Calculated properties

ωB97M-V/SMD//B3LYP-D4 predicts that the aqueous cleavage of the Si-C bond of SiF3-CH2SiH3 (a cluster model of SiC or SiCO) by water (3 further explicit waters, in pure water, associative path) (remark: this method missed its lab check; the change with temperature is unreliable) has a free energy of activation ΔG$_{act}$ (80 °C, max. rise from reactants or any prior minimum) of 159.6 kJ/mol, a base-10 logarithm of the per-bond Eyring rate (s⁻¹) in neat water at 80 °C of -10.7, a free energy of activation ΔG$_{act}$ (160 °C, max. rise from reactants or any prior minimum) of 173.4 kJ/mol and a base-10 logarithm of the per-bond Eyring rate (s⁻¹) in neat water at 160 °C of -7.9.
r2SCAN+rVV10 predicts that the reaction MoF6 → MoF5* + F* (dissociative adsorption) on bare (0001) surface of α-Al$_2$O$_3$ (in-plane supercell area 1.37 nm²) (remark: not checked against measurements; other bonds change too) has a reaction energy from separated reactants to product of -4.38 eV.
HSE06 on r2SCAN geometries gives an In atom (neighbours O at 2.05, 2.12, 2.18, 2.29, 2.31 and 2.54 Å; nearest metal In at 3.23 Å; 4.47 Å from the defect) at an O vacancy (charge +1; the missing O was bonded to 4 In; nearest metals In at 1.7 Å, In at 2.4 Å, In at 2.5 Å, In at 2.8 Å and Zn at 3.6 Å) in amorphous In-Zn mixed oxide with a molar In-to-Zn ratio of 2:1 (remark: a learned potential made the glass; it may ionize in a larger cell; this form is never the stable one in HSE06) a s-like net spin within the atom's PAW radius of 0.002 electrons, a p spin population ρ$_p$ inside the atom's PAW sphere of 0.000 electrons and a d-orbital spin population in the atom's PAW sphere of 0.001 electrons.
LAK on r2SCAN geometries gives a Zn atom (bonded to 4 O; 3.30 Å from the defect) at an O vacancy holding two H (charge 0; as two H on metals; the missing O was bonded to 2 In and 2 Zn; nearest metals In at 2.0 Å, Zn at 2.2 Å, In at 2.3 Å, Zn at 2.5 Å and Zn at 3.5 Å) in low-density amorphous structure of InGaZnO$_4$ at 5.53 grams per cubic centimetre (remark: such values missed their lab check; a learned potential made the glass) a ⁶⁷Zn quadrupolar coupling constant C_Q of -10.9 MHz.
scalar-relativistic r2SCAN gives a pair of neutral V and Cr atoms in vacuum (lowest electronic state found, unrestricted calculation) an excess of α over β electrons at an interatomic distance of 1.2 Å of 1, an excess of α over β electrons at an interatomic distance of 1.3 Å of 1 and an excess of α over β electrons at an interatomic distance of 1.4 Å of 1.
ωB97X-D3(BJ) gives the reactant complex of the gas-phase reaction Ru(dmbd)(CO)2 + Si(NH2)(OSiH3)3 → RuH(NHSi(OSiH3)3)(dmbd)(CO)2 (singlet; second reactant: a molecular model of an amino group on oxide; surface modeled: silicon oxynitride; dmbd: 2,3-dimethylbutadiene) a d(H–N) for the bond broken by the reaction of 1.01 Å, a Mayer bond order of the H–N bond broken in the reaction of 0.91, a distance between the Ru and H atoms that become bonded in the reaction of 2.72 Å, a Ru-H Mayer bond order (bond formed by the reaction) of 0.03, a distance between the Ru and N atoms that become bonded in the reaction of 2.26 Å and a Ru-N Mayer bond order (bond formed by the reaction) of 0.34.
DFT (r2SCAN) gives w-Al$_{0.67}$Sc$_{0.33}$N with 6.25% Ti and 2.08% compensating vacancies on the cation sublattice (zero stress, one Al$_{28}$Sc$_{16}$Ti$_3$N$_{48}$ special quasirandom structure (SQS)) (remark: not checked against measurements) a unit-cell dimension a of 3.317 Å and a cell length c of 4.857 Å.
DFT (LDA) gives rutile TiO2 with 1 Zr for Ti in 8 formula units ((110) film clamped to the lattice of MoO2, space group Cm, the ideal rutile cell's axes a ≤ b) (remark: the same calculation in r2SCAN+rVV10 missed its lab check; for one orientation of the dopants; the cell is polar, so this may be a frozen ferroelectric's response; r2SCAN+rVV10 missed a lab check of how strain shifts anatase's soft mode; undoped rutile TiO2 comes out much too soft) a soft TO mode frequency for E ∥ a of 185 1/cm, a b-axis soft-mode frequency of 185 1/cm, a soft-mode wavenumber along c of 219 1/cm, a soft-mode fraction of the ionic dielectric constant along a of 0.56, a relative contribution of the soft mode to the lattice dielectric constant along b of 0.56 and a Δε$_{soft}$/ε$_{ion}$ along c of 0.13.
r2SCAN+rVV10 gives V (single atom) / free-standing pristine 1L 1H-WSe$_2$ (remark: not checked against measurements; the top is a crossing of two electronic states; assumes that the spin changes freely; a lower state that displaces an atom of the sheet isn't counted) a through-sheet diffusion barrier from the deepest site of 1.46 eV.
DFT (r2SCAN) predicts that Si3Ge (P-4m2) with In on 4.17% of the Si sites (1.5×10²¹ cm⁻³) (ordered alloy, periodic array of neutral dopants, site beside 2 Si and 2 Ge, at the undoped r2SCAN lattice, site symmetry mm2, no spin-orbit coupling) (remark: not checked against measurements; another form is close in energy, and other methods may prefer it) has a cell volume times rms matrix element of the dopant potential between valence states separated by 0.81 Å⁻¹ and lying 0.34 eV from the band edge of 160 eV Å³.
RPBE//rev-vdW-DF2 predicts that Ir(acac)(CO)$_2$* → Ir(CO)$_2$* + acac* on Ir(211) (acac: acetylacetonate) (remark: the barrier may be too low, as DFT didn't follow the whole path; the top lies below the separated reactants or products) has a forward barrier E$_a$,fwd, referenced to the adsorbed reactant of -0.08 eV and a transition-state energy referenced to the vapor-phase reactant of -2.05 eV.
LAK on r2SCAN geometries predicts that an O atom (bonded to 3 In and 1 Zn; 2.92 Å from the defect) at an O vacancy holding one H (charge +1; as H on metal; the missing O was bonded to 3 In and 1 Zn; nearest metals Zn at 2.0 Å, In at 2.2 Å, In at 2.2 Å, In at 2.7 Å and Zn at 3.3 Å) in amorphous In-Zn mixed oxide with a molar In-to-Zn ratio of 1:1 (remark: such values missed their lab check; a learned potential made the glass) has a ¹⁷O QCC (C_Q) of -2.49 MHz.
DFT (r2SCAN) predicts that polar orthorhombic HfO$_2$ (space group Pca2_1) with 12.5% of the cations replaced by Nb and 6.25% of the anions replaced by N (zero external stress, one special quasi-random Hf$_{28}$Nb$_4$O$_{60}$N$_4$ cell, domain-wall-free switching with interchange of the spacer and polar layers) (remark: the same calculation in r2SCAN+rVV10 missed its lab check; real films switch at far lower fields) has an E$_c$,int from the path's maximum slope, forward direction of 17.4 MV/cm and a backward-switching intrinsic E$_c$, from the steepest gradient of the energy–polarization path of 16.3 MV/cm.
PBE0-D3(BJ) on r2SCAN+rVV10 geometries predicts that the reaction Si-O + H2O → Si-OH + H-O of one molecule with one Si-O bond in amorphous silicon oxycarbide with 9% C and no H (modelled as Si42C10O64) (at one 1.63 Å bond picked as typical, with the attacked Si bonded to 4 O, and the leaving O to 2 Si at an angle of 134° to the bond) (remark: the same calculation in r2SCAN+rVV10 missed its lab check on reaction energies; the glass is a bond-switching model; the attacked bond doesn't fully break) has an energy change on reaction, starting from the free gas and the gas-free glass (negative when favoured) of 0.65 eV.
rev-vdW-DF2//r2SCAN+rVV10 predicts that the removal of one surface atom as Ru(g) on pristine Ru(0001) surface (0.76 nm² slab cell) (remark: not checked against measurements; an upper bound) has a ΔE$_{removal}$ at the most favorable site found, with any ligands drawn from the surface of 8.71 eV.
LAK predicts that a MIM capacitor stack with an amorphous SiO$_2$ dielectric, TaN(001) electrodes and 4.0 added O atoms per nm² (interface #1) (remark: one small model of the interface; the same calculation in HSE06 failed its lab check on electron barriers) has a hole injection barrier from the electrode Fermi level into the oxide valence band of 3.49 eV.
harmonic transition-state theory on rev-vdW-DF2 gives the dissociation of adsorbed MoBr$_2$ into adsorbed MoBr and Br on Mo(110) (remark: this method missed its lab check on barriers; the barrier may be too low, as DFT didn't follow the whole path) a log10(k$_f$/s⁻¹) at 200 °C of 10.0, a log10(k$_f$/s⁻¹) at 300 °C of 10.5, a log10(k$_f$/s⁻¹) at 400 °C of 10.8 and a 300 °C reverse rate constant per site at unit coverages, log10(k/s⁻¹) of 9.8.
ωB97M-V//ωB97X-D3(BJ) predicts that the dissociative (e,2e) reaction of gas-phase HfF yielding Hf⁺ and atomic F (remark: not checked against measurements; includes a large, rough spin-orbit shift; spin-contaminated; an atom's spin-orbit lowering may be too small) has a thermodynamic threshold energy at 0 K of 13.32 eV.
HSE06 ΔSCF on r2SCAN+rVV10 geometries predicts that a Cl atom (in Cl3Hf; bonded to Hf) of the adsorbed product of the step HfCl4 → HfCl3* + Cl* on clean anatase TiO$_2$(101) (θ = 0.86 nm⁻²) (remark: not checked against measurements; the product may have lower forms) has a chemical shift ΔE$_b$ of the chlorine 2p3/2 binding energy relative to chlorine bonded to hafnium in HfCl$_4$ vapour of -2.37 eV.
rev-vdW-DF2//r2SCAN+rVV10 gives the reaction O-H* + Ir(acac)3 → O-Ir(acac)2* + Hacac (first ligand exchange) on hydroxylated monoclinic HfO2(-111), with 2.3 terminal OH and 2.3 bridging OH per nm² (1.31 nm² cell) (remark: r2SCAN+rVV10 missed its lab check on barriers) an overall energy barrier including desorption (largest rise from any state to a later one) of 2.57 eV.
r2SCAN on r2SCAN+rVV10 geometries gives a Mn atom (bonded to 8 C) of gaseous tricarbonyl(methylcyclopentadienyl)manganese (Mn(MeCp)(CO)3) (molecule in isolation) a Mn Bader charge (ground state) of 0.97 e and a Bader charge on core-ionised Mn, counting the hole's positive charge of 0.81 e.
r2SCAN+rVV10 gives O-deficient t-Hf$_{0.5}$Zr$_{0.5}$O$_2$ (P42/nmc) with 1.56% of O sites vacant and uncompensated (zero stress, one Hf$_{16}$Zr$_{16}$O$_{63}$ special quasirandom structure (SQS)) (remark: this method missed its lab check; functionals disagree widely) a mean static dielectric constant at fixed strain of 60.9, a lowest principal clamped static permittivity ε^S of 17.8, an intermediate principal low-frequency dielectric constant at constant strain, ionic plus electronic of 81.1 and a largest principal static dielectric constant at fixed strain of 83.7.
transition-state theory on ωB97M-V//r2SCAN+rVV10 gives HfCl4 adsorbed on a full inhibitor layer of butanethiol (bound by BuSH + OH* → C4H9S* + H2O; 3.1 per nm²) on OH-terminated amorphous Ta$_2$O$_5$ (4.7 OH nm⁻²) (at a gas pressure of 10 Pa, in a 1.27 nm² simulation cell) (remark: not checked against measurements; one patch of a glass that a learned potential made; the slab has a lower form; with estimated vibrations) a log₁₀ of the equilibrium fractional surface coverage of the undissociated molecule at 250 °C, reactions excluded of 0.0.
ωB97M(2)//PBE0-D3(BJ) predicts that the gas-phase reaction SeHF → Se + HF (remark: not checked against measurements) has a molar enthalpy of reaction, Δ_rH_m, at 298 K of 75.2 kJ/mol.